{"compound": "Ir2WNb", "space_group": "No. 47", "system": "neutral Ir-on-W antisite, 32 atoms per supercell", "method": "HSE06", "average DOS within approximately ±0.4 eV of the Fermi level [states/eV per atom]": 0.502}
{"compound": "NiY2Ge6", "space_group": "No. 6", "method": "HSE06", "average DOS within approximately ±0.4 eV of the Fermi level [states/eV per atom]": 0.211}
{"compound": "Cu2Rh4Sc2B", "space_group": "No. 139", "system": "C atom occupying a B lattice site, 1 in every 4 substituted", "method": "r²SCAN", "average DOS within approximately ±0.4 eV of the Fermi level [states/eV per atom]": 0.272}
{"compound": "HfTiRh2Si2", "space_group": "Pmn21", "method": "r2SCAN+SOC", "average DOS within approximately ±0.4 eV of the Fermi level [states/eV per atom]": 0.641, "alloy formation enthalpy from the Pnma parent compounds TiRhSi and HfRhSi [meV atom⁻¹]": 6.497}
{"compound": "Pd5Cu2", "space_group": "No. 12", "method": "PBEsol", "average DOS within approximately ±0.4 eV of the Fermi level [states/eV per atom]": 1.207}
{"compound": "Ca3InO", "space_group": "Pm-3m", "method": "HSE06", "average DOS within approximately ±0.4 eV of the Fermi level [states/eV per atom]": 0.445}
{"compound": "AlB2", "space_group": "P6/mmm", "method": "WC", "average DOS within approximately ±0.4 eV of the Fermi level [states/eV per atom]": 0.126}
{"compound": "CuIr2Sc3", "space_group": "No. 123", "method": "HSE12s", "average DOS within approximately ±0.4 eV of the Fermi level [states/eV per atom]": 0.355}
{"compound": "V2ZnO4", "space_group": "No. 227", "method": "HSE06", "remark": "not the ground state", "average DOS within approximately ±0.4 eV of the Fermi level [states/eV per atom]": 0.005, "largest local magnetic moment (spin contribution) [μ_B]": 1.659, "observed": "ordered moment = 0.8 μB (for V)"}
{"compound": "In7N3P3As", "space_group": "No. 8", "system": "Zn atom occupying an In lattice site (site 3 of 7), 1 in every 14 substituted", "method": "r2SCAN+SOC", "average DOS within approximately ±0.4 eV of the Fermi level [states/eV per atom]": 0.122}
{"compound": "Sn4CoSc", "space_group": "No. 69", "system": "neutral Sc-on-Sn antisite (site 2 of 2), 24 atoms per supercell", "method": "PBEsol", "average DOS within approximately ±0.4 eV of the Fermi level [states/eV per atom]": 0.556}
{"compound": "BiNb3", "space_group": "No. 223", "system": "Sb atom occupying a Bi lattice site, 1 in every 8 substituted", "method": "LDA", "average DOS within approximately ±0.4 eV of the Fermi level [states/eV per atom]": 0.722}
{"compound": "VZrCN", "space_group": "R-3m", "system": "Ti substituting for V, 1 in 8", "method": "HSE06", "average DOS within approximately ±0.4 eV of the Fermi level [states/eV per atom]": 0.283}
{"compound": "RuNb2B2", "space_group": "No. 128", "system": "C atom occupying a B lattice site, 1 in every 16 substituted", "method": "r²SCAN", "average DOS within approximately ±0.4 eV of the Fermi level [states/eV per atom]": 0.538}
{"compound": "Ag9Mg2Sr", "space_group": "No. 12", "system": "In atom occupying an Ag lattice site (site 1 of 3), 1 in every 27 substituted", "method": "r²SCAN", "average DOS within approximately ±0.4 eV of the Fermi level [states/eV per atom]": 0.343}
{"compound": "PtCr4Mo", "space_group": "No. 216", "system": "W atom occupying a Cr lattice site, 1 in every 16 substituted", "method": "PBEsol", "average DOS within approximately ±0.4 eV of the Fermi level [states/eV per atom]": 0.919}
{"compound": "Ti6InBi", "space_group": "Pm-3", "system": "neutral Bi vacancy, 32-atom cell", "method": "BEEF-vdW", "average DOS within approximately ±0.4 eV of the Fermi level [states/eV per atom]": 1.609}
{"compound": "Ba2CuO3", "space_group": "Immm", "system": "Zr substituting for Ba, 1 in 10", "method": "r²SCAN", "average DOS within approximately ±0.4 eV of the Fermi level [states/eV per atom]": 0.186}
{"compound": "Hf3WAl8", "space_group": "Cm", "method": "r2SCAN+SOC", "average DOS within approximately ±0.4 eV of the Fermi level [states/eV per atom]": 0.454}
{"compound": "Ga7Ni3", "space_group": "No. 229", "system": "neutral Ni self-interstitial, 40 atoms per supercell", "method": "PBEsol", "average DOS within approximately ±0.4 eV of the Fermi level [states/eV per atom]": 0.286}
{"compound": "Al2Ni2TaTiSi2", "space_group": "No. 25", "method": "r²SCAN", "average DOS within approximately ±0.4 eV of the Fermi level [states/eV per atom]": 0.652, "modulus of rigidity (Hill average) [GPa]": 73.93, "modulus of elasticity (Hill average) [GPa]": 191.1, "Hill-averaged Poisson ratio": 0.292, "aggregate compressional wave velocity VP [km/s]": 6.032, "polycrystalline shear wave velocity [km/s]": 3.268}
{"compound": "MgRh6Si4", "space_group": "P-6m2", "system": "Sb substituting for Si (9-fold site), 1 in 12", "method": "r²SCAN", "average DOS within approximately ±0.4 eV of the Fermi level [states/eV per atom]": 0.354}
{"compound": "AlFe3Si2", "space_group": "No. 123", "method": "PBEsol", "average DOS within approximately ±0.4 eV of the Fermi level [states/eV per atom]": 0.625}
{"compound": "BiPd4Pt4", "space_group": "No. 139", "method": "r2SCAN+SOC", "average DOS within approximately ±0.4 eV of the Fermi level [states/eV per atom]": 0.907}